Q: What does r²SCAN+U give for Sr2Ni(SeO3)2Cl2 (P21/c)?
A: The strontium phonon band centre is 115 cm⁻¹, the nickel phonon band centre is 198 cm⁻¹, the selenium phonon band centre is 259 cm⁻¹, the chlorine phonon band centre is 158 cm⁻¹ and the oxygen phonon band centre is 427 cm⁻¹.

Q: What does r²SCAN+U give for orthorhombic vanadium(IV) oxide (Pbca, No. 61)?
A: The vanadium phonon band centre is 315 cm⁻¹ and the oxygen phonon band centre is 448 cm⁻¹.

Q: What does r²SCAN+rVV10 give for Ag2ScGaSe4 (I-4)?
A: The silver phonon band centre is 72 cm⁻¹, the scandium phonon band centre is 224 cm⁻¹, the gallium phonon band centre is 173 cm⁻¹ and the selenium phonon band centre is 145 cm⁻¹.

Task: estimate the r2SCAN meta-GGA result for orthorhombic CsLi2BS3 (Pnma, No. 62).
Answer: cesium phonon band centre 47 cm⁻¹, lithium phonon band centre 337 cm⁻¹, boron phonon band centre 631 cm⁻¹ and sulfur phonon band centre 224 cm⁻¹

Task: estimate the r²SCAN+rVV10 result for monoclinic CsHg2Br5 (P21/m, No. 11).
Answer: cesium phonon band centre 47 cm⁻¹, mercury phonon band centre 63 cm⁻¹ and bromine phonon band centre 95 cm⁻¹

Task: estimate the r²SCAN+U result for monoclinic MnCrF5 (C2/c, No. 15).
Answer: manganese phonon band centre 193 cm⁻¹, chromium phonon band centre 347 cm⁻¹ and fluorine phonon band centre 292 cm⁻¹

Q: What does r2SCAN meta-GGA give for cubic dimagnesium iron hexahydride (Fm-3m, No. 225)?
A: The magnesium phonon band centre is 231 cm⁻¹, the iron phonon band centre is 288 cm⁻¹ and the hydrogen phonon band centre is 1147 cm⁻¹.

Q: What does r²SCAN+rVV10 give for monoclinic nickel hexathiohypodiphosphate (C2/m, No. 12)?
A: The nickel phonon band centre is 156 cm⁻¹, the phosphorus phonon band centre is 413 cm⁻¹ and the sulfur phonon band centre is 262 cm⁻¹.

Task: estimate the r2SCAN meta-GGA result for CsAuF4 (Immm).
Answer: cesium phonon band centre 62 cm⁻¹, gold phonon band centre 139 cm⁻¹ and fluorine phonon band centre 291 cm⁻¹

Task: estimate the r2SCAN meta-GGA result for hexagonal Nd3CuGeS7 (P63, No. 173).
Answer: neodymium phonon band centre 108 cm⁻¹, copper phonon band centre 141 cm⁻¹, germanium phonon band centre 215 cm⁻¹ and sulfur phonon band centre 246 cm⁻¹

Task: estimate the r²SCAN+rVV10 result for orthorhombic Y3C (Immm, No. 71).
Answer: yttrium phonon band centre 130 cm⁻¹ and carbon phonon band centre 357 cm⁻¹

Task: estimate the r²SCAN+rVV10 result for rhombohedral SrBi2Te4 (R-3m, No. 166).
Answer: strontium phonon band centre 110 cm⁻¹, bismuth phonon band centre 69 cm⁻¹ and tellurium phonon band centre 91 cm⁻¹

Q: What does r²SCAN+rVV10 give for C6H9N3S3 (P63/m)?
A: The carbon phonon band centre is 774 cm⁻¹, the hydrogen phonon band centre is 1625 cm⁻¹, the nitrogen phonon band centre is 684 cm⁻¹ and the sulfur phonon band centre is 302 cm⁻¹.

Q: What does r2SCAN meta-GGA give for tetragonal MgZrPd2Bi2 (I-42d, No. 122)?
A: The magnesium phonon band centre is 186 cm⁻¹, the zirconium phonon band centre is 157 cm⁻¹, the palladium phonon band centre is 131 cm⁻¹ and the bismuth phonon band centre is 97 cm⁻¹.

Q: What does r2SCAN meta-GGA give for bixbyite neodymia?
A: The neodymium phonon band centre is 146 cm⁻¹ and the oxygen phonon band centre is 373 cm⁻¹.

Q: What does r2SCAN meta-GGA give for orthorhombic ZnInCrSe4 (Imma, No. 74)?
A: The zinc phonon band centre is 133 cm⁻¹, the indium phonon band centre is 118 cm⁻¹, the chromium phonon band centre is 212 cm⁻¹ and the selenium phonon band centre is 153 cm⁻¹.

Task: estimate the r²SCAN+rVV10 result for triclinic C10H14MnN8O2 (P-1, No. 2).
Answer: manganese phonon band centre 175 cm⁻¹, carbon phonon band centre 816 cm⁻¹, oxygen phonon band centre 475 cm⁻¹, nitrogen phonon band centre 627 cm⁻¹ and hydrogen phonon band centre 1657 cm⁻¹

Q: What does r²SCAN+rVV10 give for In2(N2H6)F8·2H2O (P-1)?
A: The nitrogen phonon band centre is 743 cm⁻¹, the hydrogen phonon band centre is 1733 cm⁻¹, the indium phonon band centre is 177 cm⁻¹, the oxygen phonon band centre is 458 cm⁻¹ and the fluorine phonon band centre is 271 cm⁻¹.

Q: What does r²SCAN+U give for monoclinic GaV2O5 (C2/c, No. 15)?
A: The gallium phonon band centre is 266 cm⁻¹, the vanadium phonon band centre is 276 cm⁻¹ and the oxygen phonon band centre is 454 cm⁻¹.

Q: What does r2SCAN meta-GGA give for hexagonal CePtIn (P-62m, No. 189)?
A: The cerium phonon band centre is 101 cm⁻¹, the platinum phonon band centre is 77 cm⁻¹ and the indium phonon band centre is 116 cm⁻¹.

Task: estimate the r2SCAN meta-GGA result for rhombohedral NaSr3BiO6 (R-3c, No. 167).
Answer: sodium phonon band centre 210 cm⁻¹, strontium phonon band centre 138 cm⁻¹, bismuth phonon band centre 166 cm⁻¹ and oxygen phonon band centre 352 cm⁻¹

Task: estimate the r²SCAN+rVV10 result for CaAuBi (F-43m).
Answer: phonon band center 110 cm⁻¹, T_D derived from the average phonon frequency 211 K, widest phononic band gap 74 cm⁻¹, energy of zero-point lattice vibrations 20.4 meV/atom and gravimetric heat capacity at constant volume (298 K) 0.163 J/g·K

Task: estimate the r²SCAN+U result for rhombohedral Mg2FeNbO6 (R3, No. 146).
Answer: magnesium phonon band centre 324 cm⁻¹, iron phonon band centre 247 cm⁻¹, niobium phonon band centre 252 cm⁻¹ and oxygen phonon band centre 443 cm⁻¹

Q: What does r2SCAN meta-GGA give for Mn2Al3 (P4132)?
A: The manganese phonon band centre is 199 cm⁻¹ and the aluminum phonon band centre is 262 cm⁻¹.